Calculated properties

At the r2SCAN+rVV10 level, RbAlSe2 (C2/c) shows a mass density of 3.65 g/cm^3, a formation energy ΔEcp relative to the most competing phases of 21 meV atom⁻¹ and a cohesive energy per atom of 3.83 eV atom⁻¹.

According to DFT-r2SCAN, KNi12Be8CdAs4 (Pmmm) has a mass density of 6.13 g/cm^3, a formation energy ΔEcp relative to the most competing phases of 66 meV atom⁻¹, a cohesive energy per atom of 4.20 eV atom⁻¹ and an electronic density of states at the Fermi level N(EF) of 0.42 per eV per atom.

According to DFT-r2SCAN, W3Co3C (Fd-3m) has a mass density of 14.67 g/cm^3, a formation energy ΔEcp relative to the most competing phases of 96 meV atom⁻¹, a cohesive energy per atom of 6.48 eV atom⁻¹ and an electronic density of states at the Fermi level N(EF) of 0.74 per eV per atom.

At the r2SCAN+rVV10 level, Cd3Al2F12 (Ia-3d) shows a mass density of 5.05 g/cm^3, a formation energy ΔEcp relative to the most competing phases of 64 meV atom⁻¹ and a cohesive energy per atom of 4.42 eV atom⁻¹.

According to rev-vdW-DF2, Lu3Ru2In (Cmcm) has a mass density of 11.61 g/cm^3, a formation energy ΔEcp relative to the most competing phases of 91 meV atom⁻¹ and an electronic density of states at the Fermi level N(EF) of 0.57 per eV per atom.

According to DFT-r2SCAN, ReMn7Co16Si8 (Fm-3m) has a mass density of 8.16 g/cm^3, a formation energy ΔEcp relative to the most competing phases of 19 meV atom⁻¹, a cohesive energy per atom of 4.89 eV atom⁻¹ and an electronic density of states at the Fermi level N(EF) of 0.33 per eV per atom.

At the DFT-r2SCAN level, Ir3Pt19Cu2Si12 (P-42m) shows a mass density of 14.47 g/cm^3, a formation energy ΔEcp relative to the most competing phases of 20 meV atom⁻¹ and an electronic density of states at the Fermi level N(EF) of 0.26 per eV per atom.

At the DFT-r2SCAN level, PdPt5 (P-3m1) shows a mass density of 19.66 g/cm^3, a formation energy ΔEcp relative to the most competing phases of 17 meV atom⁻¹, a cohesive energy per atom of 5.42 eV atom⁻¹ and an electronic density of states at the Fermi level N(EF) of 1.65 per eV per atom.

At the r2SCAN+rVV10 level, KCa4Co8GaGe7 (I4mm) shows a mass density of 5.50 g/cm^3, a formation energy ΔEcp relative to the most competing phases of 73 meV atom⁻¹, a cohesive energy per atom of 4.18 eV atom⁻¹ and an electronic density of states at the Fermi level N(EF) of 0.44 per eV per atom.

According to r2SCAN+rVV10, Zn8SeS7 (P3m1) has a mass density of 4.35 g/cm^3 and a cohesive energy per atom of 3.30 eV atom⁻¹.

At the rev-vdW-DF2 level, Sc2RhTe6 (P-31m) shows a mass density of 6.29 g/cm^3, a formation energy ΔEcp relative to the most competing phases of 137 meV atom⁻¹ and an electronic density of states at the Fermi level N(EF) of 0.53 per eV per atom.

According to DFT-r2SCAN, Zr11O6 (P31m) has a mass density of 6.75 g/cm^3, a formation energy ΔEcp relative to the most competing phases of 79 meV atom⁻¹, a cohesive energy per atom of 6.70 eV atom⁻¹ and an electronic density of states at the Fermi level N(EF) of 0.38 per eV per atom.

At the DFT-r2SCAN level, Ti9Pt2C8 (R-3m) shows a mass density of 7.24 g/cm^3, a formation energy ΔEcp relative to the most competing phases of 41 meV atom⁻¹ and an electronic density of states at the Fermi level N(EF) of 0.36 per eV per atom.

According to r2SCAN+rVV10, KLiBa2Th4CO3F12 (Cmmm) has a mass density of 7.13 g/cm^3, a formation energy ΔEcp relative to the most competing phases of -13 meV atom⁻¹ and a cohesive energy per atom of 6.34 eV atom⁻¹.

According to DFT-r2SCAN, Li3Ti3Ta5Co8Si8 (Amm2) has a mass density of 8.19 g/cm^3, a formation energy ΔEcp relative to the most competing phases of 46 meV atom⁻¹ and a cohesive energy per atom of 5.54 eV atom⁻¹.

According to DFT-r2SCAN, Sr3Y8PdF32 (Cm) has a mass density of 4.66 g/cm^3, a formation energy ΔEcp relative to the most competing phases of 55 meV atom⁻¹ and a cohesive energy per atom of 5.79 eV atom⁻¹.

According to DFT-r2SCAN, orthorhombic NaTaO3 (Pnma) has a mass density of 7.15 g/cm^3, a formation energy ΔEcp relative to the most competing phases of -56 meV atom⁻¹ and a cohesive energy per atom of 6.41 eV atom⁻¹. In experiments on it, the density is 7.127 g/cm³ (single crystal).

At the DFT-r2SCAN level, Ir2ZnB2 (I4/mmm) shows a mass density of 14.10 g/cm^3, a formation energy ΔEcp relative to the most competing phases of -78 meV atom⁻¹, a cohesive energy per atom of 5.97 eV atom⁻¹ and an electronic density of states at the Fermi level N(EF) of 0.13 per eV per atom.

At the DFT-r2SCAN level, AlHf6Ge16AsO48 (P1) (spin-paired calculation) shows a mass density of 5.33 g/cm^3 and a cohesive energy per atom of 5.61 eV atom⁻¹.

According to r2SCAN+D4, Bi2Pt3Te4 (P-3m1) has a mass density of 10.91 g/cm^3, a formation energy ΔEcp relative to the most competing phases of 9 meV atom⁻¹ and an electronic density of states at the Fermi level N(EF) of 0.35 per eV per atom.

According to r2SCAN+U, Ni3V2O8 (Cmce) has a mass density of 4.85 g/cm^3 and a formation energy ΔEcp relative to the most competing phases of -24 meV atom⁻¹. Experiment gives it a density of 4.86 g/cm³ (powder, X-ray density, X-ray and neutron diffraction).

At the r2SCAN+rVV10 level, LiGaSn2O6 (Pnn2) shows a mass density of 6.19 g/cm^3, a formation energy ΔEcp relative to the most competing phases of 56 meV atom⁻¹ and a cohesive energy per atom of 4.88 eV atom⁻¹.

According to r2SCAN+rVV10, BaZn3O4 (P2_1/m) has a mass density of 5.40 g/cm^3, a formation energy ΔEcp relative to the most competing phases of 84 meV atom⁻¹ and a cohesive energy per atom of 4.24 eV atom⁻¹.

At the DFT-r2SCAN level, Rb3Ba10Cu2Nb15O50 (Pm) shows a mass density of 5.32 g/cm^3, a formation energy ΔEcp relative to the most competing phases of 28 meV atom⁻¹ and a cohesive energy per atom of 6.32 eV atom⁻¹.

According to DFT-r2SCAN, Ti9In4C6 (P6_3/mmc) has a mass density of 6.02 g/cm^3, a formation energy ΔEcp relative to the most competing phases of 10 meV atom⁻¹, a cohesive energy per atom of 5.96 eV atom⁻¹ and an electronic density of states at the Fermi level N(EF) of 0.32 per eV per atom.

According to r2SCAN+rVV10, Na3Li(SO4)2 (P-1) has a mass density of 2.77 g/cm^3, a formation energy ΔEcp relative to the most competing phases of 25 meV atom⁻¹ and a cohesive energy per atom of 4.41 eV atom⁻¹.

According to r2SCAN+U+rVV10, NiCrO4 (R-3) has a mass density of 3.99 g/cm^3 and a formation energy ΔEcp relative to the most competing phases of 85 meV atom⁻¹.

According to r2SCAN+rVV10, rhombohedral CsGeCl3 (R3m) has a mass density of 3.37 g/cm^3, a formation energy ΔEcp relative to the most competing phases of -16 meV atom⁻¹ and a cohesive energy per atom of 3.35 eV atom⁻¹. As measured, CsGeCl3 (hexagonal) has a density of 3.15 g/cm³ (298 K).

At the DFT-r2SCAN level, zincospiroffite (Zn2Te3O8) shows a mass density of 5.55 g/cm^3, a formation energy ΔEcp relative to the most competing phases of -16 meV atom⁻¹ and a cohesive energy per atom of 3.77 eV atom⁻¹.

At the DFT-r2SCAN level, ThTcGaH2 (P6_3/mmc) shows a mass density of 9.54 g/cm^3, a cohesive energy per atom of 4.39 eV atom⁻¹ and an electronic density of states at the Fermi level N(EF) of 0.72 per eV per atom.

According to r2SCAN+rVV10, CsSbSe2 (P-1) has a mass density of 4.83 g/cm^3, a formation energy ΔEcp relative to the most competing phases of -17 meV atom⁻¹ and a cohesive energy per atom of 3.09 eV atom⁻¹. In the lab, CsSbSe2 (P21/c) shows a density of 4.92 g/cm³ (direct density measurement).

According to DFT-r2SCAN, CaTa2O4 (Pmm2) has a mass density of 8.90 g/cm^3, a formation energy ΔEcp relative to the most competing phases of 100 meV atom⁻¹ and a cohesive energy per atom of 7.00 eV atom⁻¹.